First-principles data

## GaY8P3Se4 (space group R-3m, No. 166), neutral Se_P defect, 32-atom cell
r2SCAN results
mean density of states in a window of roughly ±0.4 eV centred on E_F: 0.297 states/eV per atom

## W3BaSe3 (space group P63/m, No. 176)
r2SCAN results
theoretical density: 9.599 g/cm³
mean nearest-neighbour distance: 2.782 Å
unit-cell parameter a: 9.084 Å
lattice parameter c: 4.482 Å
mean interatomic distance between tungsten and its 10 nearest neighbouring atoms: 2.712 Å